Computed values

| crystal | symmetry | system | theory | remark | result |
|---|---|---|---|---|---|
| SrTiO₃ in the perovskite structure with 2 La and 2 Ga substituting for Sr and Ti, respectively, per 8 f.u. | - | one quasi-random cell, stress-free | HSE06 on r2SCAN+rVV10 geometries | not checked against measurements | E_form from 0.75 perovskite-type SrTiO₃ and 0.25 perovskite-type LaGaO₃ 13.1 meV per formula unit |
| amorphous In-Ga-O with In:Ga = 1:1 | - | O atom (bonded to 3 In and 1 Ga; 3.90 Å from the defect) at an O vacancy holding two H (charge 0; as two H on metals; the missing O was bonded to 1 In and 2 Ga; nearest metals Ga at 1.9 Å, Ga at 2.0 Å, In at 2.2 Å, In at 3.2 Å and Ga at 3.2 Å) | LAK on r2SCAN geometries | such values missed their lab check; a learned potential made the glass | ¹⁷O NMR quadrupolar coupling parameter C_Q -2.34 MHz |
| amorphous Al2O3 with 7.2 OH per nm² | - | reaction C5H15N2OSi* + H* → C5H16N2OSi at a full inhibitor layer of tris(dimethylamino)(methyl)silane (bound by SiMe(NMe2)3 + H* → SiC5H15N2* + C2H7N; 1.8 per nm²), 1.11 nm² cell | transition-state theory on r2SCAN+rVV10 | this method missed its lab check on layers' densities and losses; one patch of a glass that a learned potential made; the slab has a lower form | log10 of the net turnover frequency in s⁻¹ at 150 °C, neglecting competing reactions -1.6; log10 of the net turnover frequency in s⁻¹ at 250 °C, neglecting competing reactions 2.6; log10 of the net turnover frequency in s⁻¹ at 350 °C, neglecting competing reactions 5.4; log10 of the net turnover frequency in s⁻¹ at 450 °C, neglecting competing reactions 7.4 |
| isolated W adatom on an unsupported hBN monolayer | - | - | r2SCAN+rVV10 | such values missed their lab check | (0/1+) level relative to the valence band maximum 1.20 eV; ε(+1/0) vs. vacuum -4.85 eV; (1-/0) level relative to the valence band maximum 4.53 eV; ε(0/-1) vs. vacuum -1.51 eV |
| amorphous MgAl₂O₄ network | - | reaction Al-O + H2O → Al-OH + H-O of one molecule with one Al-O bond, at one 1.84 Å bond picked for a low transition state, with the attacked Al bonded to 5 O, and the leaving O to 2 Al and 1 Mg at angles of 94° and 141° to the bond | r2SCAN+rVV10 | this method missed its lab check on reaction energies; a learned potential made the glass; other bonds change too; the search is unsure in glasses with a metal | net reaction energy E_rxn (reference: molecule in vacuum and empty glass matrix, negative values favorable) -0.72 eV |
| Cu(111) (clean surface) | - | reaction HfCp(NMe2)3 → C11H22HfN3* + H* (by C-H scission; HfCp(NMe2)3 = (cyclopentadienyl)tris(dimethylamido)hafnium) at a full inhibitor layer of pyridine (bound by pyridine → C5H4N* + ½ H2; 4.7 per nm²), 1.48 nm² cell, gas at 10 Pa | transition-state theory on r2SCAN+rVV10 | not checked against measurements; a product has no bond to the surface, and might desorb; the inhibitors move aside, over an unknown barrier; with estimated vibrations | log10 of the rate constant of the reverse reaction in s⁻¹ at 250 °C 0.1 |
| a-InGaZnO₄ (low density, 4.75 g/cc) | - | O atom (bonded to 3 Ga; 3.94 Å from the defect) at interstitial H (charge +1; as a hydroxyl; nearest metals Ga at 2.4 Å, Ga at 2.6 Å, Zn at 2.7 Å, Zn at 2.9 Å and In at 3.2 Å) | HSE06 on r2SCAN geometries | such values missed their lab check; a learned potential made the glass | ¹⁷O NMR quadrupolar coupling parameter C_Q 5.62 MHz |
| indium nitride | - | Ge_In defect, charge +1, no free-carrier scattering, averaged over directions | HSE06 (partly with r2SCAN force constants) + T-matrix and Boltzmann transport | the same calculation in r2SCAN missed its lab check on dopants that give free carriers; the defect's scattering is probably a little low | lattice thermal conductivity at room temperature for a defect concentration of 1 × 10¹⁷ cm⁻³ 132 W/m·K; phononic thermal conductivity at room temperature with 1 × 10¹⁸ defects per cubic centimeter 130 W/m·K; lattice thermal conductivity at room temperature for a defect concentration of 1 × 10¹⁹ cm⁻³ 116 W/m·K; lattice heat conductivity for 1 × 10²⁰ defects per cubic centimetre at room temperature 76.8 W/m·K; phononic thermal conductivity at room temperature with 1 × 10²¹ defects per cubic centimetre 34.2 W/m·K |
| clean Si(001)-(2×1) under −1.5% biaxial strain | - | reaction Al (second layer) + Si (top layer) → Al (top layer) + Si (second layer) (direct exchange between the top two layers; the two bonded atoms swap places directly, with no adatom or vacancy to help), 2.29 nm² cell | HSE06-D3(BJ)//r2SCAN+rVV10 | not checked against measurements; its electronic state is in doubt; the reference surface relaxed to a lower form | E_act 1.44 eV; backward reaction barrier 1.89 eV |
| Mo(110) (clean surface) | - | reaction [C4H9S]* + Mo(PhEt)2 → [C4H9S]Mo(PhEt)* + PhEt (Mo(PhEt)2 = bis(ethylbenzene)molybdenum) at a full inhibitor layer of butanethiol (bound by BuSH → C4H9S* + ½ H2; 5.9 per nm²), 1.54 nm² cell | r2SCAN+rVV10 | not checked against measurements; a structure isn't fully relaxed; from a constrained structure, not a true saddle; its electronic state is in doubt | energy of the transition state with respect to the separated reactants 7.73 eV |
| slab model of the orthorhombic Pca21 HfO₂ (001) surface (free-standing, 3 cation layers) | - | polar axis c, with 1 × (F⁻ added on the positive face and O replaced by F on the negative face) per 26 Å² cell | r2SCAN+rVV10 | not checked against measurements | avg. bond length (cation layer no. 1 from the +P surface) 2.063 angstrom; avg. bond length (cation layer no. 2 from the +P surface) 2.146 angstrom; avg. bond length (cation layer no. 3 from the +P surface) 2.085 angstrom |
| gas-phase reaction Hf(CH3O)3Cp + HOSiH2OSiH2OH → Hf(OSiH2OSiH2OH)(CH3O)3 + CpH | - | second reactant: a molecular model of a pair of neighbouring silanols; surface modeled: silica | transition-state theory with Eckart tunneling on PW6B95-D3(BJ)//ωB97X-D3(BJ) | not checked against measurements; a proton relay through the neighboring OH wasn't searched, and can be far lower; another of the model's groups binds in the highest saddle, which may lie too low | log10 of the high-pressure-limit rate constant (cm³ molecule⁻¹ s⁻¹) at 100 °C -17.2; log10 of the high-pressure-limit rate constant (cm³ molecule⁻¹ s⁻¹) at 200 °C -17.2; log10 of the high-pressure-limit rate constant (cm³ molecule⁻¹ s⁻¹) at 300 °C -17.1; log10 of the high-pressure-limit rate constant (cm³ molecule⁻¹ s⁻¹) at 400 °C -17.1 |
| amorphous Ga-Zn-O with Ga:Zn = 1:5 | - | O atom (neighbours Ga at 1.85 Å (which has 3 O), Ga at 1.93 Å (5 O), Zn at 2.10 Å (4 O), Zn at 2.20 Å (4 O); 2.34 Å from the defect) at an O vacancy holding one H (charge 0; as H on metal; the missing O was bonded to 1 Ga and 3 Zn; nearest metals Ga at 1.7 Å, Zn at 2.1 Å, Zn at 2.1 Å, Zn at 2.5 Å and Ga at 3.2 Å) | r2SCAN | a learned potential made the glass; this form is never the stable one in HSE06 | Ns↑ − Ns↓ in the atom's PAW sphere 0.007 electrons; p spin population ρp inside the atom's PAW sphere 0.066 electrons |
| aqueous acid attack by H₃O⁺ on cluster-modeled SiO₂ (SiF₃-OSi(OSiH₃)₃) with hydrolytic Si-O bond rupture | - | 3 further explicit waters, etchant at 1 mol/L, associative path | ωB97M-V/SMD//B3LYP-D4 | this method missed its lab check; probably too high, as the hydronium must stay beside the bond | G_rel of the 4th TS (Si–O bond-breaking step, 25 °C, separated reactants as reference) 64.0 kJ mol⁻¹; relative Gibbs energy of the post-reaction complex (25 °C, separated reactants as zero) 53.6 kJ mol⁻¹ |
| Ag | Fm-3m | interstitial N | RPBE | not checked against measurements | relative formation energy of N (most stable site = 0) 0.00 eV |
| interstitial H in a non-crystalline In-Ga-Zn mixed oxide (In:Ga:Zn = 5:1:3 by moles of metal) | - | mean over sites | HSE06 (relaxed in HSE06) | a learned potential made the glass; not checked against measurements; in r2SCAN it would probably ionise first at some sites; a larger cell would probably lower r2SCAN's barrier at some sites | lowest saddle-point energy relative to the initial site for one H hop between metals, q = -1 0.78 eV |
| Y- and Ta-codoped o-ZrO₂ (Pca2₁), Y at 3.12% and Ta at 3.12% of the cation sublattice | - | stress-free, one quasi-random Zr30YTaO64 cell | LDA | - | εr^S (static, mean) 24.7; εaa(0) at fixed strain, a being the long axis 21.4; b-axis static k value at fixed strain 27.0; clamped static relative permittivity along the polar axis c 25.6 |
| HfF₄ surface with (100) orientation | - | reaction Hf(CH3)2* + F* + Al(CH3)3(g) → Hf(CH3)3* + AlF(CH3)2(g) at a top Hf atom (originally bonded to 6 F), 1.52 nm² cell | r2SCAN+rVV10 | not checked against measurements | reaction energy for uptake of the ligand 0.96 eV |
| solid Ag(C8H23Si3)(C11H20N2) (C8H23Si3 has SMILES CC[Si-]([Si](C)(C)C)[Si](C)(C)C, C11H20N2 has SMILES CC(C)(C)n1[c-][n+](C(C)(C)C)cc1) | - | molecular crystal, space group P-1, 2 formula units per primitive cell | r2SCAN-D4//rev-vdW-DF2 | the same calculation in rev-vdW-DF2 missed its lab check on differences between like compounds | static sublimation energy without vibrational contributions 139.4 kJ mol⁻¹; enthalpy change on sublimation at 298 K 135.5 kJ mol⁻¹; D4 dispersion contribution to the static sublimation energy 93.4 kJ mol⁻¹ |
| V_O in amorphous In-Ga-Zn-O (In:Ga:Zn = 2:3:1 at. ratio) | - | 174-atom sample no. 6 | HSE06 (relaxed in HSE06) + transition-state theory with r2SCAN prefactors | a learned potential made the glass; not checked against measurements; a lower path may be missing | log10(D [cm²/s]) (q = +2, T = 100 °C) -24.8; log10(D [cm²/s]) (q = +2, T = 200 °C) -19.9; log10(D [cm²/s]) (q = +2, T = 300 °C) -16.6; log10(D [cm²/s]) (q = +2, T = 400 °C) -14.4 |
| PH3 adsorbed on bare Ru(0001) | - | coverage 0.99 per nm², reacted: split into P (on Ru) and 3 × H (on Ru), 3 P-H bonds opened | rev-vdW-DF2 | the same calculation in r2SCAN+rVV10 missed its lab check; other products may be lower | adsorption energy with surface reaction, referenced to the gas-phase molecule (exothermic negative) -3.95 eV |
| amorphous SiBCN with 8% H (modelled as Si28B24N54C8H10) | - | reaction Si-N + HF → Si-F + H-N of one molecule with one Si-N bond, at one 1.78 Å bond picked as typical, with the attacked Si bonded to 4 N, and the leaving N to 3 Si at angles of 111° and 122° to the bond | PBE0-D3(BJ) on r2SCAN+rVV10 geometries | the same calculation in r2SCAN+rVV10 missed its lab check on reaction energies; the glass is a bond-switching model; this glass's gap and easiest reactions may be those of defects | net reaction energy E_rxn (reference: molecule in vacuum and empty glass matrix, negative values favorable) -0.64 eV |
| RhCl(PF₃)₂* + Al* → Rh(PF₃)₂* + AlCl* on Rh(211) | - | - | harmonic transition-state theory on RPBE//rev-vdW-DF2 | a bond is so stretched that an adsorbate may be little more than its pieces; the barrier may be far too high, as the path may not begin at the reactant's lowest pose; only an estimate, as no saddle converged | log₁₀(k1/s⁻¹), forward step, per site with θ = 1 for each adsorbed reactant, T = 200 °C 8.1; log₁₀(k1/s⁻¹), forward step, per site with θ = 1 for each adsorbed reactant, T = 300 °C 8.9; log₁₀(k1/s⁻¹), forward step, per site with θ = 1 for each adsorbed reactant, T = 400 °C 9.5 |
| product complex of the gas-phase ligand exchange IrF6 + SiH3N(CH3)2 → Ir(N(CH3)2)F5 + SiH3F | - | quartet | PW6B95-D3(BJ)//ωB97X-D3(BJ) | not checked against measurements; strong spin-orbit coupling is left out | ΔH(298 K) relative to separated reactants -260.7 kJ mol⁻¹ |
| individual Ag atom on a free-standing 1H-WSe₂ membrane with a single-atom W vacancy | - | - | HSE06+rVV10 on r2SCAN+rVV10 geometries | the same calculation in r2SCAN+rVV10 missed its lab check | binding strength at the deepest site, measured from the isolated atom (positive if bound) 3.44 eV; transition-state energy for penetration relative to the free atom -3.38 eV; most favorable site energy, adatom on the perfect sheet as reference -2.83 eV; transition-state energy for passing through the sheet, relative to an adatom on the pristine sheet -2.78 eV |
| P21/c ZrO₂ with 6.25% of the cations replaced by In, charge-balanced by O vacancies at 1.56% site concentration | - | clamped to the polar phase's (111) plane at +2% biaxial strain, in its own lowest orientation, one quasi-random Zr30In2O63 cell | r2SCAN | not checked against measurements | shortest pseudocubic lattice parameter 4.997 angstrom; pseudocubic lattice parameter bpc, with apc ≤ bpc ≤ cpc 5.167 angstrom; longest pseudocubic lattice parameter 5.347 angstrom |
| gaseous In(Me-amd) | - | name: (N,N'-dimethylacetamidinato)indium | binary-encounter-Bethe (BEB) theory on Hartree-Fock orbitals with an ωB97M-V threshold | not checked against measurements | total cross section for ionization by electron impact at 8 eV 0.219 Å²; total cross section for ionization by electron impact at 10 eV 1.14 Å²; total cross section for ionization by electron impact at 12 eV 2.06 Å²; total cross section for ionization by electron impact at 15 eV 3.78 Å²; total cross section for ionization by electron impact at 20 eV 7.41 Å²; total cross section for ionization by electron impact at 30 eV 12.8 Å² |
| bare C54-TiSi2(001) | - | C atom (bonded to 2 H, C and Ga, and to Ti of the surface) of intact adsorbed GaEt3, coverage 0.64 per nm² | r2SCAN ΔSCF on r2SCAN+rVV10 geometries | not checked against measurements; the thin slab distorts; the surface is metastable, as it has a lower form; at best metastable, as a reacted form is lower | core-level C 1s binding-energy shift (relative to C bonded to 2 H, C and Ga in gaseous GaEt3, after adding the adsorbate-free surface's work function) -1.61 eV; initial-state part of the C 1s shift (relative to C bonded to 2 H, C and Ga in gaseous GaEt3, after adding the adsorbate-free surface's work function) 0.85 eV; final-state (screening) part of the C 1s shift (relative to C bonded to 2 H, C and Ga in gaseous GaEt3, after adding the adsorbate-free surface's work function) -2.46 eV |
| amorphous In-Ga-Zn-O (In:Ga:Zn = 1:1:2) | - | O atom (bonded to 3 In and 1 Zn; 3.59 Å from the defect) at interstitial H (charge +1; as a hydroxyl; nearest metals Ga at 2.3 Å, Zn at 2.4 Å, Ga at 2.7 Å, Zn at 2.9 Å and Ga at 3.6 Å) | r2SCAN | not checked against measurements; a learned potential made the glass; without the cell's charged background, about 0.2 eV higher per unit of positive charge; with the core hole its sign may differ | initial-state O 1s core-level shift (CLS) from the mean O binding energy in the defect-free film -0.64 eV; initial-state oxygen 1s core-electron binding energy minus that of the same atom without the defect 0.07 eV |
| a regular Al-O bond near the interface of amorphous HfO2 on amorphous Al2O3 | - | 1.3 Å into the amorphous Al2O3 from interface 1, total charge 0, reaction: Al-O + H2 → Al-H + H-O | RPBE | one path at one site in one model; the bonds that change differ from those named; not checked against measurements | forward energy barrier 1.20 eV; activation energy for the reverse reaction, Ea,r 0.00 eV; energy change of the reaction (products minus reactants) 1.20 eV |
| layered hexagonal (held flat) AlN with Mg on 8.33% of the cation sites and Ti on 8.33% of the cation sites | - | clamped to the wurtzite phase's (0001) plane at 0% biaxial strain, one quasi-random Al40Mg4Ti4N48 cell | HSE06 on r2SCAN+rVV10 geometries | not checked against measurements | ΔEv (Ev minus that of the wurtzite film, anion-referenced) 1.17 eV; ΔEc (conduction-band edge minus that of the wurtzite film, anion-referenced) 0.17 eV |
| the reaction SiH2OCH(CH2N(CH3)2)(CH3)* → dmap* + SiH2* on Ni(111) | - | dmap: 1-dimethylamino-2-propoxide | rev-vdW-DF2 | not checked against measurements | reaction energy with each species adsorbed separately 0.14 eV |